DFT results

When MgCdPo2 (R3m) is calculated with HSE06, the calculated smallest direct band-gap energy Eg,dir is 0.88 eV.
We ran r2SCAN on AgFeS2 (I-42d) and found that its minimum swap energy ΔE_swap over pairs of unlike atoms is 1.46 eV.
We ran r2SCAN+rVV10 on the Hg2CdSeS2 (010) surface (Imm2) (remark: about 0.3 eV less on a face of like energy) and found that its ionisation energy I at the semilocal level is 5.90 eV and its electron affinity (semilocal DFT) is 5.75 eV.
When Nb53Cu (Pm-3m) (no spin) is calculated with r2SCAN, the ΔHf is 0.01 eV/atom.